Task: estimate the r2SCAN+rVV10 result for PtF4 (Cmce).
Answer: electron effective mass along [001] 1.4 m0, m_e* along a 2.0 m0 and b-axis electron effective mass 4.2 m0

Task: estimate the r2SCAN result for Na4ScIn3S8 (R-3m).
Answer: average volume per atom 21 Å³/atom

Task: estimate the r2SCAN result for Te2SO4F6 (P212121).
Answer: stiffness matrix element C44 8.9 GPa, stiffness matrix element C55 7.2 GPa and stiffness matrix element C66 6.5 GPa

Q: What does r2SCAN give for RhPt3 (Pmmm)?
A: The average volume per atom is 15 Å³/atom.